Computed values

Ir₂CaAs₂ (I4/mmm) by AM05 → volume 19 Å³/atom
K2NiF4-type Ca₂SiO₄, under biaxial strain of +2% in the (100) plane by PBEsol → calculated smallest direct gap 4.985 eV
Bi₂SnHg (I-42d) by LDA → calculated band gap 0.0 eV
ordered Sc₀.₈In₀.₂N (I4/m) by PET-OMat-S (machine-learned potential) → elastic constant C44 143.7 GPa, Poisson's ratio (Hill average) 0.215, longitudinal speed of sound in a polycrystal 8.333 km/s, transverse speed of sound in a polycrystal 5.021 km/s, elastic Debye temperature 725.6 K
MgCu2GeSe4 (I-42m) by AM05 → formation energy -0.4 eV/atom
NbCs₂O₃F (I4mm), lattice parameters set to Rb₂NbO₃F values by r2SCAN (remark: without LO-TO splitting) → highest zone-center phonon 823 cm-1
Hf2NbIn (P4/mmm) by r2SCAN (remark: doubtful) → mean Fermi velocity 3.922 10⁵ m/s, Drude plasma energy (along c) 3.232 eV, resistivity times mean free path, ρλ (along c) 20.55 10⁻¹⁶ Ω m²
Ta₄SiC (P2/m) by MS-PBEl → density of states within about 0.4 eV of the Fermi level 0.429 states/eV per atom, energy of mixing from Ta2C and Ta2Si in the P-3m1 structure 187.7 meV/atom
AlGaHgTeS₂Se (P1) by PBEsol (remark: doubtful) → static dielectric constant 13
CaMg6Y (P-6m2) by AM05 → calculated band gap 0.0 eV
PdNi₂Ir₃Sc₆ (Cmmm) by optB88-vdW → calculated band gap 0.0 eV
Al₂CuCo (Imm2) by HSEsol → lowest optical phonon at the zone centre (negative if imaginary) 159.5 cm⁻¹